Calculated properties

At the rev-vdW-DF2 level, TaWTe2 [No. 174] shows a net magnetic moment of 0.00 μB/atom.